Calculated properties

GaInO4Zn in P2/m, F–Si defect pair (F(i)–Si(Ga)), Ga and Zn ordered in rows, charge +1, spin 1/2, about C1 symmetry, nucleus: O with 1 Ga at 1.87 Å and 2 Zn at 1.96 to 2.05 Å, 2.25 Å from the atom with the most spin by HSE06 (remark: a lower, rearranged state exists) → ¹⁷O A-tensor eigenvalue of smallest magnitude -23.9 MHz, ¹⁷O principal hyperfine coupling constant (middle by magnitude) -24.3 MHz, ¹⁷O principal hyperfine coupling constant (largest in magnitude) -185 MHz, core contribution to the ¹⁷O Fermi contact term 45.9 MHz
gaseous SbH2Et, name: ethyldihydridoantimony by CCSD(T)//ωB97X-D3(BJ) (remark: not checked against measurements; the ion is at best metastable) → adiabatic electron affinity (EA_a) -0.68 eV, anion VDE 0.25 eV